DFT (PBEsol) run on Ge₃O₉SnZr₂ (Cmmm, No. 65), at 12 GPa finished: volume per atom = 12.6 Å³/atom
DFT (PBEsol) run on indium aluminum nitride (InAlN₂) (P3m1, No. 156), +1% uniaxial strain along [0001] finished: volume per atom = 13.0 Å³/atom